Simulation summary

- amorphous InGaZnO4 with 6.9 OH groups/nm², surface O atom (bonded to Zn and Ga, and to Mo of the adsorbate; 0.6 Å below the adsorbate-free surface's top heavy atom) beside reacted MoO2Cl2 (split into ClMoO2 (on O) and Cl (on Ga)), surface concentration Γ = 0.86 nm⁻²: PBEsol ΔSCF on r²SCAN+rVV10 geometries (remark: its lab check passed, but had no case like this; one small patch, and a learned potential made the glass; the surface is metastable, as it has a lower form; other products may be lower) O 1s XPS peak position on a binding-energy scale zeroed at the adsorbate-free surface's vacuum level and calibrated with one measured line 536.37 eV, ΔBE(O 1s) vs. the substrate peak 1.72 eV